The band of the Si-C stretch of CH3 bonded to Si (mixed with the skeletal bend at Si bonded to C, two N and O; one mode per cell) at the reacting site after the step O-H* + SiMe2(NMe2)2 → O-SiMe(NMe2)2* + CH4 on amorphous SiO$_2$ surface model (OH coverage = 4.1 nm⁻²) (cell area 1.5 nm²) was studied in r²SCAN+rVV10 (remark: one small patch, and a learned potential made the glass; the product may have lower forms), where its weight of the assigned motion in the band equals 61 %.